First-principles data

formula  symmetry  system  theory  remark  result  expt.
MnFe2Pd3  P2/m, monoclinic  -  DFT (LDA)  -  net magnetization 1.76 μB/atom  -
niobium diselenide  -  atomically thin sheet, +1.2% in-plane uniaxial strain perpendicular to the shortest lattice vector  DFT-PBEsol  -  work function φ 5.59 eV  -
Mg2GeSnO6  Cc  +1.5% biaxial strain in the (100) plane  AM05  -  orientationally averaged effective hole mass (harmonic average) 4.243 mₑ  -
BaSrZr2O6  P4/mmm, tetragonal  -  WC  doubtful: it includes the strain energy of another functional's geometry  formation energy -3.49 eV/atom  -
WMoS4  P-6m2, hexagonal  +1.5% uniaxial strain parallel to [0001]  DFT (LDA)  -  strain energy E_s 0.344 meV per atom; tension-positive uniaxial stress 0.701 GPa  -
rutile MgF2  P42/mnm  -1% biaxial strain in the (001) plane  DFT-PBE  -  low-frequency dielectric constant 5.4  unstrained MgF2 (P42/mnm): static permittivity 5.5
clausthalite (lead selenide)  -  -  DFT-PBEsol  doubtful: the gap is so narrow that the bands may be crossed or inverted  calculated minimum direct band gap 0.140 eV  smallest direct gap 0.29 eV (rocksalt, 300 K)
B2 AlCo  -  -  DFT (r2SCAN)  doubtful  mean Fermi velocity ⟨v_F⟩ 2.981 10⁵ m/s  -
Ba3ZrTi2O9  P-3m1, trigonal  -  DFT-PBEsol  -  formation energy -3.27 eV/atom  -
Suzuki-type Na6MnCl8  -  ε = +3% along [110], all other strain components zero  DFT-PBEsol  -  average nearest-neighbor distance 2.669 Å; minimum first-shell distance around Mn 2.525 Å; d_max from Mn to its first coordination shell 2.534 Å  -
PbAlS2F  P4/mmm, tetragonal  +2.25% shear, axes [001] and [100]  DFT-PBEsol  without LO-TO splitting  highest Γ-point phonon frequency 464 cm-1  -
galena (lead sulfide)  -  +1.5% uniaxial strain parallel to [001]  DFT-PBEsol  -  strain energy E_s 2.473 meV per atom; tension-positive uniaxial stress 1.991 GPa  -
ilmenite-type lithium niobate  -  -  PW91  -  calculated minimum direct band gap 3.995 eV  LiNbO3 (R3c): smallest direct gap 3.8 eV (single crystal, optical absorption)
PbHg3Se2Te2  R3m, rhombohedral  in the unit cell of PbCd3Se2Te2  DFT-PBE  -  average nearest-neighbor distance 2.977 Å; ⟨d_NN⟩ (Hg site, 6-fold coordination) 2.995 Å  -
MoVW2Se8  P2/m  -  rev-vdW-DF2  -  D(E) averaged from about 0.4 eV below to about 0.4 eV above E_F 0.467 states/eV per atom  -
PdCoB2  I-4m2, tetragonal  -  PET-OMat-S (machine-learned potential)  -  Hill-averaged shear modulus G_H 73.66 GPa; Hill Young's modulus E_H 200.0 GPa; elastic constant C11 342.7 GPa; elastic constant C12 176.8 GPa; elastic constant C13 205.6 GPa; elastic constant C33 257.0 GPa  -
indium monotelluride  -  atomically thin sheet  DFT-PBE  without LO-TO splitting  highest Γ-point phonon frequency 194 cm-1  -
HgZn5Se6  Pm  +1% biaxial strain in the (001) plane  DFT (LDA)  -  m_e* 0.06 mₑ  -
SnGe  F-43m  at 4.5 GPa  DFT-PBE  without LO-TO splitting  highest Γ-point phonon frequency 243 cm-1  -
w-BN  P63mc  -1.5% uniaxial strain along [0001]  DFT-PBEsol  -  orientationally averaged effective hole mass (harmonic average) 0.704 mₑ  -
Ni3Au3Sn2  Pm, monoclinic  -  MACE-MPA-0 (machine-learned potential)  -  volume per atom 16.2 Å3/atom  -
LaBiAl2O6  P42/mcm, tetragonal  ε = +1.5% along [100], all other strain components zero  DFT-PBEsol  -  strain energy E_s 2.402 meV per atom; tension-positive uniaxial stress 5.161 GPa  -
RuCu3  P4/mmm, tetragonal  -  PET-OMat-S (machine-learned potential)  -  formation energy 0.18 eV/atom  -
ZrTeO4  Cmmm, orthorhombic  -  MACE-MPA-0+D3(BJ) (machine-learned potential)  -  compression modulus 173 GPa  -